Computed values

[r²SCAN on r²SCAN+rVV10 geometries] m-ZrO2 (111) slab in vacuum (P21/c, 6 cation layers), bare, doped with 1 Ge for Zr per 49 Å² cell, dopants in the second cation layer (remark: not checked against measurements): solution energy (rutile GeO2 consumed, monoclinic ZrO2 formed) = 0.707 eV per Ge, change in vacuum-level offset upon doping (face nearer the dopants minus far face) = 0.13 eV